| crystal | space group | system | method | remark | net magnetic moment [μB/atom] |
|---|---|---|---|---|---|
| MgMnO2 | P3m1 | - | DFT-PBEsol | - | 1.25 |
| Ni2CuAg | F-43m | - | DFT (LDA) | - | 0.06 |
| CoBrCl | - | isolated sheet | PBE+U | - | 1.00 |
| Ba5EuGe6Si2 | Cmmm | - | PBE+U | - | 0.50 |
| NaTi4Ni3O12 | Im-3 | - | DFT-r2SCAN | - | 0.25 |
| CuNi | R-3m | constrained to the PdNi lattice | revTPSS | - | 0.10 |
| CaZn3Mn4O12 | Im-3 | - | PBE+U | - | 0.60 |
| K2SrNiN6O12 | Fm-3 | at 4.5 GPa | BLYP | - | 0.09 |
| AgFeVO4 | Imma | - | PBE+U | - | 0.57 |
| Co3Au3Sn2 | P-6m2 | +3% biaxial strain in the (0001) plane | PW91 | - | 0.42 |
| Sr2RuSnO6 | I4/m | under uniaxial strain of +0.75% in the [110] direction | DFT-PBE | not the ground state | 0.20 |
| Fe2CoPd2Ni3 | Pmm2 | - | DFT (LDA) | - | 1.26 |